Computed values

| crystal | symmetry | functional | result | experiment |
|---|---|---|---|---|
| tetragonal Be(OCN)2 | P-4m2, no. 115 | r2SCAN+rVV10 | D_calc 1.94 g/cm^3; energy above the lowest-energy combination of other phases 340 meV per atom; E_coh 5.78 eV atom⁻¹ | - |
| CaSO4 | P6422 | r2SCAN | D_calc 2.55 g/cm^3; energy above the lowest-energy combination of other phases 13 meV per atom; E_coh 5.11 eV atom⁻¹ | density 2.6 g/cm³ (β-anhydrite III); CaSO4 (Cmcm): cohesive energy 2887.8 kJ/mol, or 4.9883 eV per atom (298 K, standard enthalpy of atomisation) |
| BeHPO4·2H2O | P1 | r2SCAN+rVV10 | D_calc 2.23 g/cm^3; energy above the lowest-energy combination of other phases 6 meV per atom; E_coh 4.54 eV atom⁻¹ | - |
| triclinic K3NpMo2O10 | P-1, no. 2 | r2SCAN | D_calc 4.15 g/cm^3; energy above the lowest-energy combination of other phases -16 meV per atom; E_coh 5.43 eV atom⁻¹ | - |
| hexagonal K7AsTe2 | P63/mmc, no. 194 | PBE | D_calc 2.30 g/cm^3; energy above the lowest-energy combination of other phases 13 meV per atom; E_coh 2.13 eV atom⁻¹ | - |
| cubic Ti2TcGa | Fm-3m, no. 225 | r2SCAN | D_calc 7.23 g/cm^3; E_coh 5.15 eV atom⁻¹; electronic DOS g(EF) 0.43 per eV per atom | - |
| trigonal LiPdCrF6 | P-31c, no. 163 | PBE | D_calc 4.29 g/cm^3; energy above the lowest-energy combination of other phases 8 meV per atom; E_coh 4.05 eV atom⁻¹ | - |
| monoclinic NaEuBO3 | C2/c, no. 15 | r2SCAN | D_calc 5.33 g/cm^3; energy above the lowest-energy combination of other phases 5 meV per atom; E_coh 5.70 eV atom⁻¹ | - |
| hexagonal WB5 | P-6m2, no. 187 | PBE | D_calc 7.94 g/cm^3; energy above the lowest-energy combination of other phases 19 meV per atom; E_coh 6.79 eV atom⁻¹; electronic DOS g(EF) 0.18 per eV per atom | - |
| tetragonal Eu3S2F4 | I4/mmm, no. 139 | PBE | D_calc 6.29 g/cm^3; energy above the lowest-energy combination of other phases -88 meV per atom; E_coh 4.94 eV atom⁻¹; electronic DOS g(EF) 1.52 per eV per atom | - |
| YPdSn | P-62m | r2SCAN | D_calc 8.01 g/cm^3; energy above the lowest-energy combination of other phases 6 meV per atom; E_coh 4.81 eV atom⁻¹; electronic DOS g(EF) 0.34 per eV per atom | - |
| NH4PF4 | C2/m | r2SCAN+D4 | D_calc 1.72 g/cm^3 | - |
| cubic Y4Pd3Sb4 | P-43m, no. 215 | PBE | D_calc 6.96 g/cm^3; energy above the lowest-energy combination of other phases 24 meV per atom; E_coh 4.63 eV atom⁻¹; electronic DOS g(EF) 0.121 per eV per atom | - |
| tetragonal K4NaMn6Sb6 | I4/mmm, no. 139 | PBE | D_calc 4.37 g/cm^3; energy above the lowest-energy combination of other phases 73 meV per atom; E_coh 2.78 eV atom⁻¹; electronic DOS g(EF) 0.10 per eV per atom | - |
| KMnBi | P4/nmm | r2SCAN+rVV10 | D_calc 5.48 g/cm^3; energy above the lowest-energy combination of other phases -77 meV per atom; E_coh 2.71 eV atom⁻¹ | - |
| HfRu2P2 | I4/mmm | PBE | D_calc 9.99 g/cm^3; energy above the lowest-energy combination of other phases 92 meV per atom; E_coh 6.16 eV atom⁻¹; electronic DOS g(EF) 0.35 per eV per atom | - |